Calculated properties

- NiPtAg2Au4 in P4/mmm, No. 123: PET-OMat-S (machine-learned potential) enthalpy of formation 0.0 eV per atom
- MnFePtNi in Pmmm, No. 47: SCAN (remark: not the ground state; doubtful: it includes the strain energy of another functional's geometry) enthalpy of formation -0.3 eV per atom
- LaAlO3 (lanthanum aluminate) in I4/mcm, No. 140: DFT-r2SCAN enthalpy of formation -3.7 eV per atom [measured: La2Al2O6 (R-3c): formation enthalpy = -3588 kJ/mol (298 K)]
- CdCu5O6 in Cm, No. 8: SCAN (remark: doubtful: it includes the strain energy of another functional's geometry) enthalpy of formation -0.6 eV per atom
- WRuIr2O8 in Cmmm, No. 65: DFT-PBE enthalpy of formation -1.2 eV per atom
- GeO2 (germanium dioxide) in I4_1/amd, No. 141: DFT-PBE enthalpy of formation -1.4 eV per atom [measured: GeO2 (phase not stated): formation enthalpy = -580 kJ/mol (298 K)]
- Hf2CoPtSi4 in Pm, No. 6: DFT-r2SCAN (remark: doubtful: it includes the strain energy of another functional's geometry) enthalpy of formation -0.4 eV per atom
- HfZrTi2Si4 in Pm, No. 6: DFT-r2SCAN (remark: doubtful: it includes the strain energy of another functional's geometry) enthalpy of formation -0.8 eV per atom
- V2NbCN2 in Pm: DFT-PBEsol enthalpy of formation -0.9 eV per atom
- KLaSn2O6 in P4/mmm, No. 123: DFT-PBE (remark: doubtful: it includes the strain energy of another functional's geometry) enthalpy of formation -2.0 eV per atom
- SbGaAl2N4 in Pm: WC (remark: doubtful: it includes the strain energy of another functional's geometry) enthalpy of formation -0.5 eV per atom
- AlBNAs in P3m1, No. 156: DFT (LDA) enthalpy of formation -0.4 eV per atom
- MgHg2N2 in P-3m1: PBE+D3 (remark: doubtful: it includes the strain energy of another functional's geometry) enthalpy of formation 0.6 eV per atom
- AuCdGe8 in Cmmm, No. 65: DFT-PBEsol enthalpy of formation 0.2 eV per atom
- rocksalt hafnium carbide in Fm-3m, No. 225: DFT-r2SCAN enthalpy of formation -1.2 eV per atom [measured: formation enthalpy = -52.3 kcal/mol (298 K)]
- TiSnS4 in P3m1, No. 156: MACE-MPA-0+D3(BJ) (machine-learned potential) enthalpy of formation -0.9 eV per atom
- TaNbN2 in P3m1, No. 156: PET-OMat-S (machine-learned potential) enthalpy of formation -0.7 eV per atom
- PdWS4 in Imma, No. 74: DFT-PBE (remark: doubtful: it includes the strain energy of another functional's geometry) enthalpy of formation -0.3 eV per atom
- CsInS2 in I4/mcm: DFT-PBEsol enthalpy of formation -1.0 eV per atom
- AuGaO2 in P4mm, No. 99: DFT (LDA) (remark: doubtful: it includes the strain energy of another functional's geometry) enthalpy of formation -0.4 eV per atom
- Mg2Fe2AuGa7 in C2/c, No. 15: DFT-PBE enthalpy of formation -0.2 eV per atom
- InB3Sb4 in Pm, No. 6: revPBE (remark: doubtful: it includes the strain energy of another functional's geometry) enthalpy of formation 0.5 eV per atom
- Nb2W2SSe7 in P3m1: DFT (LDA) enthalpy of formation -0.8 eV per atom
- GaAlN2 in P3m1, No. 156: DFT-PBEsol enthalpy of formation -1.0 eV per atom